Computed values

zinc-blende GaP, pair made of N on the P site and interstitial H, lowest-energy structure taken separately for each charge by HSE06 (remark: not checked against measurements) -> lowest principal value of the elastic dipole (positive if it expands the crystal) (charge 0) -8.4 eV, middle principal value of the elastic dipole (positive if it expands the crystal) (charge 0) -8.4 eV, highest principal value of the elastic dipole (positive if it expands the crystal) (charge 0) 6.0 eV
conversion of AlI* + H* to Al* + HI* over Al₃Ta(110) with Al termination by optB88-vdW//rev-vdW-DF2 (remark: the same calculation in rev-vdW-DF2 missed its lab check; the surface itself rearranges; probably too high; only an estimate, as no saddle converged) -> activation barrier from the separately adsorbed reactants 1.14 eV
amorphous Ga2O3, Ga atom (neighbours O at 1.85, 1.92, 1.96, 2.04, 2.09 and 2.10 Å; nearest metal Ga at 2.82 Å; 3.77 Å from the defect) at an O vacancy (charge +2; the missing O was bonded to 3 Ga; nearest metals Ga at 1.9 Å, Ga at 2.1 Å, Ga at 2.3 Å, Ga at 3.0 Å and Ga at 3.1 Å) by LAK ΔSCF on r2SCAN geometries (remark: not checked against measurements; a learned potential made the glass; includes a lasting rearrangement of the glass; without the cell's charged background, about 0.2 eV higher per unit of positive charge) -> core-level Ga 2p binding-energy shift (relative to its element's mean in the defect-free film) -0.80 eV
fcc Cu, substitutional Ta dopant by RPBE (remark: the same calculation in PBEsol missed its lab check) -> isotropic principal value of the elastic dipole (positive if it expands the crystal) 5.8 eV
zinc-blende SiGe (F-43m), Rh on Si's site, an ordered alloy, in its lowest form at each charge by DD-r2SCAN (remark: the same atoms are lower as another defect; not checked against measurements) -> transition level above valence band (+1/0) 0.50 eV, pressure coefficient of the transition level's height above the valence band (+1/0) -1 meV/GPa, pressure coefficient of the transition level's depth below the conduction band (+1/0) -15 meV/GPa
NH₂OH dissolved in water, singlet, protonated at O on N; ligand, in any protonation state: hydroxylamine by B3LYP-D4/C-PCM with no outer waters -> O-H bond length of the most positive H 0.969 Å, zero-point energy 104.1 kJ/mol
*CH₂CNHC → *CH₂CNC + *H over Ru(0001) by optB88-vdW//rev-vdW-DF2 (remark: the same calculation in rev-vdW-DF2 missed its lab check) -> activation barrier from the adsorbed reactant 1.27 eV
amorphous sp²-BN, one HF molecule, static, min.-energy site, 1 cell, d(center–nearest atom) = 2.67 Å in pristine glass, min. contact d(H···N) = 1.68 Å by r2SCAN+rVV10 (remark: the glass is a bond-switching model; for the intact gas, which may also react with the glass) -> harmonic wavenumber of the guest with the glass held still (highest mode) 3060 cm-1, harmonic wavenumber of the guest with the glass held still (2nd highest mode) 870 cm-1, harmonic wavenumber of the guest with the glass held still (3rd highest mode) 850 cm-1, harmonic wavenumber of the guest with the glass held still (4th highest mode) 210 cm-1, harmonic wavenumber of the guest with the glass held still (5th highest mode) 140 cm-1, harmonic wavenumber of the guest with the glass held still (6th highest mode) 100 cm-1
wurtzite AlN with Zr on 6.25% of the cation sites and compensating vacancies on 2.08% of the cation sites, (0001) film at -1% biaxial strain, one quasi-random Al44Zr3N48 cell by r2SCAN (remark: not checked against measurements) -> longitudinal sound speed along c at open circuit 10.37 km/s
Al3Sc (Pm-3m), Si on Sc's site, rich limits set by the pure elements or spontaneous vacancies, ignoring other compounds by PBEsol on r2SCAN geometries (remark: not checked against measurements) -> solution energy (Al-rich, Si from bulk Si) 1.26 eV, solution energy (Sc-rich, Si from bulk Si) 3.15 eV
indium gallium oxide (amorphous, 1 In per 1 Ga), O atom (bonded to 4 In at 2.12 to 2.35 Å), pristine structure from quench run 1 by HSE06 on r2SCAN geometries (remark: such values missed their lab check; a learned potential made the glass; the sign means little, as η is near 1) -> quadrupole coupling C_Q of ¹⁷O 2.76 MHz
gas-phase elimination of an atomic bromine anion from MgClBr⁻ to leave MgCl by ωB97M-V//ωB97X-D3(BJ) (remark: not checked against measurements) -> dissociation energy at 0 K 1.88 eV
amorphous-phase InGaZnO₄, H atom (of a hydroxyl; nearest O at 0.983 and 1.80 Å; its O has Ga at 1.96 Å (which has 4 O), Zn at 2.03 Å (4 O), In at 2.48 Å (5 O)) at interstitial H (charge -1; as a hydroxyl; nearest metals Zn at 2.3 Å, Ga at 2.4 Å, Zn at 2.6 Å, Ga at 2.7 Å and Zn at 2.7 Å) by r2SCAN (remark: such values missed their lab check, which had only other elements; a learned potential made the glass; the structure isn't a minimum in HSE06; it may ionize in a larger cell; metals trap two of the electrons, and in HSE06 such forms are almost never as stable as charge +1; includes a lasting rearrangement of the glass) -> quadrupole coupling C_Q of ²H 0.234 MHz, field-gradient asymmetry η 0.02
adsorbed CH₃C(CH₃)O on the Al-terminated γ-TiAl(110) surface by detailed balance with unit sticking on r2SCAN+rVV10//rev-vdW-DF2 (remark: the same calculation in rev-vdW-DF2 missed its lab check on binding energies; the slab's lower magnetic state isn't used) -> log10 of the desorption rate constant in s⁻¹ (200 °C) 2.1, log10 of the desorption rate constant in s⁻¹ (300 °C) 5.0, log10 of the desorption rate constant in s⁻¹ (400 °C) 7.0
*CH₃C(O)₂CHC(CH₃)O → *CH₃C(O)₂CHC(CH₂)O + *H over Rh(211) by harmonic transition-state theory on r2SCAN+rVV10//rev-vdW-DF2 (remark: the same calculation in rev-vdW-DF2 missed its lab check on barriers; the slab's lower magnetic state isn't used) -> log10 of the forward rate constant in s⁻¹ (200 °C) 10.7, log10 of the forward rate constant in s⁻¹ (300 °C) 11.0, log10 of the forward rate constant in s⁻¹ (400 °C) 11.2, log10 of the backward rate constant in s⁻¹ (300 °C, per site at unit coverages) 5.6
free-standing HfO₂ slab (parent phase: monoclinic P21/c, orientation: (-101), cation layers: 8), H₂O coverage of 3 per 35 Å² on each side by one-shot HSE06 on r2SCAN+rVV10 orbitals and geometries (remark: this method missed its lab check; sensitive to the arrangement of H; the k-mesh can miss a band edge) -> ionisation energy (from the bulk band edge, face with the higher vacuum level) 7.12 eV, ionisation energy (from the bulk band edge, face with the lower vacuum level) 7.05 eV
dehydrated a-SiO₂ (strained, exposed Si sites, 1.4 free OH nm⁻²), C atom (in CH3; bonded to 3 H, and to Si of the surface) of reacted InMe3 (split into C2H6In (on O) and CH3 (on Si)), surface concentration Γ = 0.69 nm⁻² by r2SCAN+rVV10 (remark: one small patch, and a learned potential made the glass; the surface is metastable, as it has a lower form; other products may be lower) -> bond length C-H 1.09 Å, bond length C-Si (to the surface) 1.84 Å, height above the adsorbate-free surface's top heavy atom 0.1 Å
alpha-AlF₃ (01-12), 5-fold coordinated site, ligand transfer F* + BBr3 → Br* + BFBr2, which hands Br to a top Al atom (originally bonded to 5 F), cell area 1.92 nm² by transition-state theory on ωB97M-V//r2SCAN+rVV10 (remark: r2SCAN+rVV10 missed its lab check on barriers; a lower path may exist; the products lie above the transition state) -> log10 of the rate constant of crossing the barrier in s⁻¹ (from the adsorbed state, 150 °C) 7.0, log10 of the rate constant of crossing the barrier in s⁻¹ (from the adsorbed state, 250 °C) 8.2, log10 of the rate constant of crossing the barrier in s⁻¹ (from the adsorbed state, 350 °C) 9.0
amorphous indium gallium zinc oxide with an atomic ratio of In:Ga:Zn = 4:1:1, O atom (bonded to 2 In, 1 Ga and 1 Zn; 3.93 Å from the defect) at an O vacancy holding two H (charge 0; as two H on metals; the missing O was bonded to 3 In and 1 Zn; nearest metals In at 2.1 Å, In at 2.1 Å, In at 2.1 Å, In at 3.3 Å and In at 3.8 Å) by HSE06 on r2SCAN geometries (remark: such values missed their lab check; a learned potential made the glass; includes a lasting rearrangement of the glass) -> quadrupole coupling C_Q of ¹⁷O 2.42 MHz
V_O–H complex near the a-SiO₂/a-InGaZnO₄ interface, model 2, 0.4 Å from interface 1 on the amorphous SiO₂ side by HSE06 (remark: one site in one model; includes a wider rearrangement of the stack; the passivant doesn't stay bonded at the defect; binding against interstitial H probably comes from the glass's unlike sites, not an attraction; an unsure charge correction; its depth differs with its charge; not checked against measurements) -> binding energy (positive if bound) relative to interstitial H 5.0 Å into the amorphous SiO2 (Fermi level at mid-gap of amorphous InGaZnO4) 1.69 eV
indium zinc oxide (amorphous, 1 In per 5 Zn), Zn atom (bonded to 3 O and 1 H; to 4 O without the defect; 1.84 Å from the defect) at an O vacancy holding one H (charge +1; as H on metal; the missing O was bonded to 1 In and 3 Zn; nearest metals Zn at 1.9 Å, Zn at 2.0 Å, In at 2.4 Å, Zn at 2.8 Å and Zn at 3.1 Å) by LAK on r2SCAN geometries (remark: such values missed their lab check; a learned potential made the glass; the sign means little, as η is near 1) -> quadrupole coupling C_Q of ⁶⁷Zn -28.2 MHz
interstitial H near the interface of Si3N4 on the polar faces of GaN, 0.2 Å into the amorphous Si3N4 from interface 2, the N face, (000-1), of GaN against Si3N4, bonded to 1 N at charge +1, bonded to 1 N at charge -1 by HISS (remark: one site in one model; shallow levels aren't counted; the H stays a proton, with its electrons on the stack's own atoms; its depth differs with its charge) -> stable charge with the Fermi level at the VBM of GaN 1 e, stable charge with the Fermi level at the CBM of GaN -1 e
vacancy-compensated Ca-doped Pca2₁ HfO₂, Ca on 3.12% of cation sites and vacancies on 1.56% of O sites, uniform switching through the tetragonal structure, (111) film, ε_biax = -1%, one quasirandom Hf₃₁CaO₆₃ cell by r2SCAN (remark: the same calculation in r2SCAN+rVV10 missed its lab check; real films switch at far lower fields) -> intrinsic coercive field from the path's steepest slope (forward) 14.5 MV/cm, intrinsic coercive field from the path's steepest slope (backward) 12.0 MV/cm
Pnma Ru2Si(010) with a flat, clean surface, primitive surface unit cell by r2SCAN (remark: not checked against measurements) -> fraction of electrons reflected into another band 0.57